Calculated properties

PBEsol ΔSCF on r2SCAN+rVV10 geometries predicts that a surface Cu atom (bonded to 9 Cu, and to Si of the adsorbate; level with the adsorbate-free surface's top heavy atom) beside reacted SiMeCl3 (split into CH3Cl2Si (on Cu) and Cl (on Cu)) on pristine Cu(111) (θ = 1.14 nm⁻²) (remark: its lab check passed, but had no case like this; other products may be lower) has a core-level Cu 2p3/2 binding energy (from the Fermi level, calibrated to one measured line) of 933.24 eV and a core-level Cu 2p3/2 binding-energy shift (relative to the substrate's own line) of 0.42 eV.